single He atom inserted into amorphous Ti₃₅Al₁₅N₅₀, in one cell, at the most stable site, with nearby atoms N 2.35, N 2.42, Al 2.46, Ti 2.48, N 2.50, N 2.50, N 2.56, N 2.59, Ti 2.59, Al 2.61, N 2.64, Ti 2.67, Ti 3.02, Ti 3.08 Å away
functional: r2SCAN meta-GGA
remark: a learned potential made the glass
frequency of the lowest of three localized He vibrations with the host held fixed: 375 cm⁻¹
partial-Hessian vibrational frequency (only the He atom displaced, middle of three modes): 421 cm⁻¹
highest of the three He vibrational frequencies with host atoms fixed: 526 cm⁻¹